{"compound": "Hf3TiN5", "space_group": "Cmcm, orthorhombic", "method": "DFT (r2SCAN)", "net magnetization [μB per atom]": 0.0}
{"compound": "HfMoO5", "space_group": "Pnma, orthorhombic", "method": "HSE06+D3", "theoretical band-gap energy [eV]": 4.1}
{"compound": "Y2Re3Rh3B4", "space_group": "P6/mmm, hexagonal", "system": "no spin", "method": "DFT (r2SCAN)", "cell volume per atom [Å³ per atom]": 13}
{"compound": "Zr2CN4", "space_group": "Immm", "method": "a learned potential, on a structure that the potential relaxed and DFT didn't", "V_MLIP (MLIP-relaxed geometry, not DFT-relaxed) [Å³ per atom]": 14.94, "MLFF formation energy E_form of the MLFF-optimised structure without DFT re-optimisation [eV atom⁻¹]": -1.107, "energy relative to competing phases from a machine-learning potential, on a geometry optimized with the potential but not with DFT [meV/atom]": 31}
{"compound": "CaCu2O2", "space_group": "I41/amd, tetragonal", "method": "r2SCANh", "theoretical band-gap energy [eV]": 2.5}
{"compound": "MgNi2Bi", "space_group": "Cmcm, orthorhombic", "method": "r2SCAN+rVV10", "remark": "the magnetic order is undecided", "maximum local magnetic moment [Bohr magnetons]": 0.27, "net magnetization [T]": 0.00, "magnitude of the spin polarization at the Fermi level [%]": 0.00, "energy by which FM order is favored over the best competing order [meV per magnetic atom]": 0.0}
{"compound": "MgCuZn3", "space_group": "P3m1, trigonal", "method": "DFT (r2SCAN)", "formation energy [eV atom⁻¹]": -0.1}
{"compound": "ZnTaN2", "space_group": "Immm", "method": "DFT (r2SCAN)", "net magnetization [μB per atom]": 0.0}
{"compound": "FeScGaIrO6", "space_group": "P31m, trigonal", "method": "DFT (r2SCAN)", "net magnetization [μB per atom]": 0.0}
{"compound": "Li2Rh2Zn2B", "space_group": "I4/mmm, tetragonal", "method": "DFT (r2SCAN)", "cell volume per atom [Å³ per atom]": 16}
{"compound": "AgZrO3", "space_group": "P-1, triclinic", "method": "DFT (r2SCAN)", "formation energy [eV atom⁻¹]": -2.3}
{"compound": "CrAg", "space_group": "P4/nmm, tetragonal", "method": "DFT (r2SCAN)", "maximum local magnetic moment [Bohr magnetons]": 3.23, "net magnetization [T]": 0.00, "magnitude of the spin polarization at the Fermi level [%]": 0.00, "energy by which FM order is favored over the best competing order [meV per magnetic atom]": -619}